r2SCAN+rVV10 run on slab model of the monoclinic HfO2 (-111) surface (P21/c, free-standing, 5 cation layers), with 3 H2O taken up on each face per 44 Å² cell (remark: not checked against measurements; sensitive to the arrangement of H; the k-mesh can miss a band edge) finished: electron affinity (from the bulk band edge, mean of both faces) = 1.53 eV
HSE06 on r2SCAN+rVV10 geometries run on a free-standing (-101) film of 8 cation layers cut from monoclinic (P21/c) ZrO2, bare (remark: not checked against measurements; the k-mesh can miss a band edge) finished: electron affinity (from the bulk band edge, mean of both faces) = 2.12 eV
r2SCAN+rVV10 run on free-standing (101) slab of tetragonal (P42/nmc) Hf0.5Zr0.5O2 with 5 cation layers, indexed on a 3.6 × 3.6 × 5.2 Å cell, Hf and Zr in alternate planes, with 2 × (O replaced by 2 F) on each face per 45 Å² cell (remark: not checked against measurements; the k-mesh can miss a band edge) finished: electron affinity (from the bulk band edge, face with the higher vacuum level) = 4.36 eV, electron affinity (from the bulk band edge, face with the lower vacuum level) = 4.32 eV